DFT results

With PBEsol on r²SCAN+rVV10 geometries, we obtain for the 8-formula-unit CaTiO3 perovskite supercell with 6 Ba substituted for Ca and 6 Hf for Ti (stress-free P1 structure, one SQS configuration, axes of the pseudocubic cell with a ≤ b ≤ c) (remark: not checked against measurements) a mean Born dynamical charge of oxygen in the a direction of -2.89 e, a mean O BEC along b of -2.89 e and an avg. O Born effective charge (BEC, cc component) of -2.77 e.
Calculations on a periodic stack of TiO2 and HfO2 (100) layers sharing one rutile lattice (layer thicknesses of 7 and 1 cation planes, stress-free P2/m structure, axes labeled as in ideal rutile) with PBEsol on r²SCAN+rVV10 geometries (remark: not checked against measurements; the rutile cell can't hold a distortion that may lower it) yield a mean Born dynamical charge of oxygen in the a direction of -3.10 e, a mean O BEC along b of -3.12 e and an avg. O Born effective charge (BEC, cc component) of -3.72 e.